At the r²SCAN level, PtCu6Ge (P-6m2) shows a density of 10.79 g/cm³, a mean distance to the nearest neighbour of 2.574 Å, a lattice constant a of 5.213 Å, a lattice constant c of 4.244 Å and a mean distance from the Pt site to its 12 nearest neighbours of 2.613 Å.